Simulation summary

Within LAK on r2SCAN geometries, a metal with a share of the trapped electrons at an O vacancy (charge 0) in amorphous Ga-Zn oxide (Ga:Zn = 2:1) (remark: such values missed their lab check; a learned potential made the glass; some sites include a lasting rearrangement of the glass) is found to have a size of the quadrupole coupling C_Q of ⁶⁷Zn (mean over 9 sites where that is Zn) of 25.8 MHz, a size of the quadrupole coupling C_Q of ⁶⁷Zn (lowest of 9 sites where that is Zn) of 7.2 MHz, a size of the quadrupole coupling C_Q of ⁶⁷Zn (highest of 9 sites where that is Zn) of 51.1 MHz, a scatter (1σ) of the size of the quadrupole coupling C_Q of ⁶⁷Zn (over 9 sites where that is Zn) of 13.4 MHz, a size of the quadrupole coupling C_Q of ⁷¹Ga (mean over 52 sites where that is Ga) of 22.5 MHz and a size of the quadrupole coupling C_Q of ⁷¹Ga (lowest of 52 sites where that is Ga) of 11.5 MHz.
Within r²SCAN, a metal with a share of the trapped electrons at an O vacancy holding one H (charge -1; with two electrons trapped on metals) in amorphous In-Zn-O with In:Zn = 1:5 (remark: such values missed their lab check; a learned potential made the glass; most sites may ionize in a larger cell; some sites include a lasting rearrangement of the glass; most sites are probably less stable than at charge +1) is found to have a size of the quadrupole coupling C_Q of ⁶⁷Zn (mean over the 13 sites where it's bonded to 3 O) of 17.5 MHz.